compound & method & remark & migration barrier of the pair of substitutional Ti and a vacancy on Rh sites (along [1-10]) [eV] & migration barrier of the pair of substitutional Ti and a vacancy on Rh sites (along [11-1]) [eV] & migration barrier of the Ti interstitial or interstitialcy (along [1-10]) [eV] & migration barrier of the Ti interstitial or interstitialcy (along [11-1]) [eV] \\
\hline
diffusion of titanium along the Σ3 (112)[1$\bar{1}$0] symmetrical tilt grain boundary in face-centered cubic rhodium & RPBE & the same calculation in r2SCAN missed its lab check & 1.07 & 1.11 & 0.53 & 0.87 \\